r²SCAN-D4/SMD//B3LYP-D4 predicts that the attack of two HF molecules in water that cleaves the Hf–O bond of Hf(OH)3-OHf(OH)3 (a molecular model of HfO2) (3 additional explicit water molecules, 1 M preassociated etchant, incoming ligand binds to the metal first) (remark: this method missed its lab check; the change with temperature is unreliable; the metal has fewer neighbors than in many solids, so may react far more easily than its film; the metal may hold too few waters; ωB97M-V's barriers on metals are below measured ones; forms with a further bridge, which can be much lower, were left out) has a log10 of the Eyring rate per bond in s⁻¹ (80 °C, 1 mol/L of preassociated etchant) of 4.9.
ωB97X-D3(BJ) predicts that gaseous Ru(CO)3⁺ (doublet, cation of: tricarbonylruthenium) has a zero-point energy of 0.678 eV, a lowest harmonic wavenumber of 76 cm-1 and a highest harmonic wavenumber of 2314 cm-1.
HSE06 + Boltzmann transport with a constant mean free path predicts that Ca3Rh8B6 (Fmmm) (r2SCAN-optimized geometry with lattice parameters a < b < c) (remark: the same calculation in r2SCAN missed its lab check) has an ordinary weak-field Hall coefficient at 295 K (negative if electron-like) (field along a) of 7.89 ×10⁻¹⁰ m³/C, an ordinary weak-field Hall coefficient at 295 K (negative if electron-like) (field along b) of 1.52 ×10⁻¹⁰ m³/C, an ordinary weak-field Hall coefficient at 295 K (negative if electron-like) (field along c) of 1.32 ×10⁻¹⁰ m³/C and an ordinary weak-field Hall coefficient at 295 K (negative if electron-like) (averaged over directions) of 3.58 ×10⁻¹⁰ m³/C.
PBE0-D3(BJ)//ωB97X-D3(BJ) predicts that dissociative electron attachment to gas-phase C2F5CH2OH yielding H⁻ and CF3CF2CHOH (parent molecule: 2,2,3,3,3-pentafluoro-1-propanol) (remark: not checked against measurements) has a thermochemical threshold energy at 0 K of 3.24 eV.
r2SCAN gives Fe on Si's site in 4H-SiC (P63mc) (4H polytype, hexagonal (h) Si site, charge +1, 1 unpaired electron) a distance from Fe to C (the 4 nearest C) of 1.89 Å and a stretching force constant between Fe and C (the 4 nearest C) of 9.3 eV/Å².
r2SCAN gives an O atom (bonded to 4 Zn; 3.13 Å from the defect) at an O vacancy (charge 0; the missing O was bonded to 1 In, 1 Ga and 1 Zn; nearest metals Ga at 1.7 Å, Zn at 1.8 Å, In at 2.4 Å, Zn at 3.2 Å and In at 3.4 Å) in amorphous InGaZnO4 (remark: not checked against measurements; a learned potential made the glass; with the core hole its sign may differ) an initial-state O 1s binding-energy shift (relative to its element's mean in the defect-free film) of 0.29 eV and an initial-state O 1s binding-energy shift (relative to the same atom without the defect) of 0.10 eV.
RPBE predicts that an ordered alloy with In substituting for 1 of 16 Si atoms in Si (Fd-3m) (electrically neutral F-43m cell of Si15In, tensile test along [111], fully relaxed apart from the imposed strain) has a true tensile stress (at 1% tensile strain) of 1.09 GPa, a true tensile stress (at 2.5% tensile strain) of 2.83 GPa, a true tensile stress (at 5% tensile strain) of 5.95 GPa, a true tensile stress (at 7.5% tensile strain) of 8.98 GPa, a true tensile stress (at 10% tensile strain) of 11.7 GPa and a true tensile stress (at 12.5% tensile strain) of 13.8 GPa.
transition-state theory on optB88-vdW//r²SCAN+rVV10 gives the reaction MoCl5 → MoCl4* + Cl* at a full inhibitor layer of acetylacetone (enol) (bound by Hacac + OH* → C5H7O2* + H2O; 3.0 per nm²), less one molecule per cell, on hydroxylated monoclinic ZrO2(-111) facet bearing 4.5 bridging OH groups per square nanometer (1.33 nm² surface unit cell, gas-phase pressure of 10 Pa) (remark: not checked against measurements; an unconfirmed saddle; the reference layer relaxed to a lower form; with estimated vibrations) a log10 of the reverse rate constant in s⁻¹ (400 °C) of 10.2 and a log10 of the forward rate per site in s⁻¹, ignoring the reverse reaction (400 °C) of 4.1.
scalar-relativistic MP2 predicts that an isolated neutral K–Fe atom pair (lowest electronic state found, unrestricted calculation) (remark: unlike r2SCAN's) has a net number of unpaired spins (1.6 Å apart) of 3.
HSE06 on r²SCAN geometries predicts that an In atom (bonded to 6 O at 2.10 to 2.25 Å) in amorphous In-Ga mixed oxide with a molar In-to-Ga ratio of 3:1 (defect-free, melt-quenched sample 3) (remark: such values missed their lab check, which had only other elements; a learned potential made the glass) has a quadrupole coupling C_Q of ¹¹⁵In of 141 MHz.
r²SCAN-D4//ωB97X-D3(BJ) predicts that the process e⁻ + CF3SO3H → SO2(OH) + CF3⁻ (dissociative attachment, gas phase) (parent molecule: trifluoromethanesulfonic acid) (remark: not checked against measurements) has a thermochemical threshold energy at 0 K of 1.09 eV.
PBE0-D3(BJ) predicts that the gas-phase reaction Si(OtBu)4 → Si(OtBu)3 + OtBu (remark: not checked against measurements) has a bond dissociation enthalpy at 298 K of 502.6 kJ/mol and a reaction entropy at 298 K and 1 bar of 227 J/(mol K).
r²SCAN+rVV10 predicts that wz-Al0.67Sc0.33N with a cation-site B concentration of 16.7% ((0001) film, equibiaxial strain -1%, one SQS realization, cell contents Al24Sc16B8N48) (remark: the same calculation in HSE06 missed its lab check) has a calculated band gap (counting any defect levels) of 2.5 eV.
HSE06 ΔSCF on r²SCAN+rVV10 geometries gives a surface Hf atom (bonded to 6 O, and to Cl of the adsorbate; 1.6 Å below the adsorbate-free surface's top heavy atom; one of 2 alike) beside the adsorbed product of the step O-H* + Si(nPr)Cl3 → O-Si(nPr)Cl2* + HCl on hydroxylated (-111) face of monoclinic-phase HfO2 bearing 2.3 terminal and 2.3 bridging OH groups per square nanometer (surface concentration Γ = 0.76 nm⁻²) (remark: its lab check passed, but had no case like this; the product may have lower forms; less sure for a transition metal in a compound) a core-level Hf 4f7/2 binding-energy shift (relative to the substrate's own line) of 0.24 eV.
r²SCAN + SOC predicts that CaMgPb (Pnma) (r2SCAN-optimized geometry with lattice parameters b < a < c) (remark: its Fermi surface is small, so slight doping could change this greatly) has a product ρλ of resistivity and mean free path (constant mean free path, along a) of 212 ×10⁻¹⁶ Ω m², a product ρλ of resistivity and mean free path (constant mean free path, along b) of 151 ×10⁻¹⁶ Ω m², a product ρλ of resistivity and mean free path (constant mean free path, along c) of 125 ×10⁻¹⁶ Ω m² and a product ρλ of resistivity and mean free path (constant mean free path, from the conductivity's mean over directions) of 155 ×10⁻¹⁶ Ω m².
LC-ωPBE-D3(BJ)/SMD//B3LYP-D4 with no outer waters predicts that the conversion of [WO2(OH)2(H2O)2] to [WO2(C6H5O)(OH)(H2O)2] in water with uptake of C6H6O and release of H2O (ligand, in any protonation state: phenolate) (remark: not checked against measurements, and ωB97M-V/SMD's mean absolute error on binding constants is 8.1 log units) has a log10 of the equilibrium constant at 25 °C of -1.5.
PBEsol gives NiAl (Pm-3m) (under equibiaxial tensile strain in the (100) plane, relaxed along the normal) (remark: past the first instability in r2SCAN) a mean in-plane true stress (at 20% biaxial strain) of 28.7 GPa, a mean in-plane true stress (at 22% biaxial strain) of 29.4 GPa, a mean in-plane true stress (at 24% biaxial strain) of 29.7 GPa, a mean in-plane true stress (at 26% biaxial strain) of 29.6 GPa, a mean in-plane true stress (at 28% biaxial strain) of 29.3 GPa and a mean in-plane true stress (at 30% biaxial strain) of 28.8 GPa.
CCSD(T)//ωB97X-D3(BJ) predicts that gaseous Ni(PH3) (name: (phosphine)nickel) (remark: not checked against measurements; a large triples correction) has a vertical ionization energy of 6.67 eV and an adiabatic ionization energy of 6.53 eV.
r2SCAN predicts that CaNiGa2 (Cmcm) (structure optimized with r2SCAN, axes chosen so that b > c > a) has a ballistic conductance per area (across the (001) plane) of 0.682 ×10¹⁵ S/m², a ballistic conductance per area (across the (100) plane) of 0.610 ×10¹⁵ S/m², a ballistic conductance per area (across the (010) plane) of 0.416 ×10¹⁵ S/m², a ballistic conductance per area (across the (110) plane) of 0.596 ×10¹⁵ S/m², a ballistic conductance per area (across the (101) plane) of 0.627 ×10¹⁵ S/m² and a ballistic conductance per area (across the (011) plane) of 0.635 ×10¹⁵ S/m².
LDA gives B3-type Al0.75Sc0.25N with La at 12.5% cation-site occupancy (zero external stress, random alloy modelled by one Al30Sc12La6N48 SQS) (remark: not checked against measurements) an energy relative to the wurtzite phase of 87.0 meV per formula unit.
r2SCAN gives an unsupported (11-20) film with a thickness of 1.17 nm, made of WC (P-6m2) (number of atomic layers N = 8) (remark: magnetic here, unlike the bulk, perhaps spuriously; functionals differ widely on its moments) a largest atomic magnetic moment of 0.16 μB, a lowest atomic magnetic moment (negative if opposed to the largest) of -0.02 μB and a net sum of the atomic magnetic moments (per 16-atom cell) of 0.26 μB.
r²SCAN+rVV10 predicts that a surface O atom (bonded to Ir, and to W of the adsorbate; 0.8 Å above the adsorbate-free surface's top heavy atom) beside intact adsorbed WF6 on Ir(111)-(2×2) with 0.25 ML of O in fcc sites (surface concentration Γ = 0.98 nm⁻²) (remark: partly dissociated, with a bond stretched by over 18%; a bond of the surface opens) has a bond length O-Ir of 1.99 Å and a bond length O-W (to the adsorbate) of 1.79 Å.
HSE06 gives Rh2Ga9 (Pc) (r2SCAN-optimized geometry with lattice parameters b < a < c) a mean Fermi velocity of 6.24 ×10⁵ m/s.
harmonic transition-state theory on r²SCAN+rVV10//rev-vdW-DF2 predicts that CCHCHCHCCCH2CO* → CH2CCCHCHCHC* + CO* on Rh(211) (remark: the same calculation in rev-vdW-DF2 missed its lab check on barriers; the slab's lower magnetic state isn't used) has a log10 of the forward rate constant in s⁻¹ (200 °C) of 9.3, a log10 of the forward rate constant in s⁻¹ (300 °C) of 10.0, a log10 of the forward rate constant in s⁻¹ (400 °C) of 10.5 and a log10 of the backward rate constant in s⁻¹ (300 °C, per site at unit coverages) of 0.6.